DFT results

[r2SCAN+rVV10] W (110), bare, MoCl5 adsorbed on a full inhibitor layer of 1,2-ethanedithiol (bound by ethanedithiol → C2H4* + 2 S* + H2; 2.0 per nm²), less one molecule per cell,, slab cell with a surface area of 1.48 nm² (remark: the inhibitors move aside, over an unknown barrier): minimum interatomic distance between Cl of the adsorbed molecule and W of the substrate surface = 2.45 Å, minimum interatomic distance between Mo of the adsorbed molecule and W of the substrate surface = 2.65 Å, vertical position of the precursor's Mo atom relative to the topmost non-hydrogen atom of the unperturbed layer, positive above = 0.3 Å, net Bader charge of the adsorbed molecule = -1.66 e